{"formula": "CsCl-type ScRu", "case": "(110)-oriented surface, 9.0 Å film", "xc": "DFT-PBE", "E_vac − EF [eV]": 3.99}
{"formula": "LiSbTe₂", "sg": "P4̄2₁m", "case": "(100)-oriented surface, 3.7 Å film", "xc": "hybrid DFT (HSE06)", "remark": "doubtful", "E_vac − EF [eV]": 5.11}